Calculated properties

compound & system & functional & remark & result \\
\hline
gaseous Rh(C2H5)(hfac)I(CO)2 & hfac: hexafluoroacetylacetonate & ωB97X-D3(BJ) & - & molecular dipole moment 4.60 D \\
gaseous Ru(OH)2(CO)3 & - & ωB97X-D3(BJ) & - & molecular dipole moment 3.42 D \\
gaseous SiF2I2 & - & ωB97X-D3(BJ) & - & molecular dipole moment 1.18 D \\
gaseous Gd(C9H19N2)(C5Me5)2 (C9H19N2 has SMILES CCC(=NC(C)C)[N-]C(C)C) & from the crystal with space group P21/c, 4 formula units per primitive cell, hypothetical packing copied from the Y analogue & rev-vdW-DF2 & - & molecular dipole moment 1.62 D; average Gd–N bond length 2.390 angstrom; average Gd–C bond length 2.717 angstrom \\
gaseous W(C14H25N2)2O2 (C14H25N2 has SMILES CC(=NC1CCCCC1)[N-]C1CCCCC1) & from the crystal with space group Pna21, 4 formula units per primitive cell, hypothetical packing copied from the Mo analogue & rev-vdW-DF2 & - & molecular dipole moment 4.95 D; average W–O bond length 1.746 angstrom; average W–N bond length 2.208 angstrom \\
gaseous Ni(OH)Cl & - & ωB97X-D3(BJ) & - & molecular dipole moment 2.24 D \\
gaseous SeH(OSiMe3) & name: hydrido(trimethylsiloxo)selenium & ωB97M-V without VV10//ωB97X-D3(BJ) & - & molecular dipole moment 1.29 D \\
gaseous Hf(N(CH3)2)3(CH3O) & - & ωB97X-D3(BJ) & - & molecular dipole moment 0.39 D \\
gaseous Ta(CH3O)(CH3)4 & - & ωB97X-D3(BJ) & - & molecular dipole moment 1.69 D \\
gaseous Zr(C11H19O2)4 (C11H19O2 has SMILES CC(C)C(=O)C=C([O-])CC(C)(C)C) & from the crystal with space group C2/c, 2 formula units per primitive cell, hypothetical packing copied from the Hf analogue & rev-vdW-DF2 & - & molecular dipole moment 0.33 D; lowest vibrational frequency in the harmonic approximation 8 cm⁻¹; average Zr–O bond length 2.197 angstrom \\
gaseous Sc(NH2)(OEt)2 & name: amidodiethoxoscandium & ωB97M-V without VV10//ωB97X-D3(BJ) & - & molecular dipole moment 0.78 D \\
gaseous Hf(NHSiH2NHSiH2N(CH3)2)(N(CH3)2)2Cp & - & ωB97X-D3(BJ) & - & molecular dipole moment 1.29 D \\
gaseous Co(OH)(CO)2 & - & ωB97X-D3(BJ) & - & molecular dipole moment 2.52 D \\
gaseous Hf(N(CH3)2)(CH3O)3 & - & ωB97X-D3(BJ) & - & molecular dipole moment 0.34 D \\
gaseous triplet Pt((CH3)3CNH)F5 & - & ωB97X-D3(BJ) & a species has a lower, rearranged form; a species is a high-lying triplet, not what would really form & molecular dipole moment 9.45 D \\
gaseous Mo(vtms)(CO)4 & name: tetracarbonyl(vinyltrimethylsilane)molybdenum & ωB97M-V without VV10//ωB97X-D3(BJ) & a structure keeps a stray imaginary mode & molecular dipole moment 5.07 D \\
gaseous YHCp2 & - & ωB97X-D3(BJ) & - & molecular dipole moment 2.44 D \\
gaseous SiH2INH2 & - & ωB97X-D3(BJ) & - & molecular dipole moment 2.05 D \\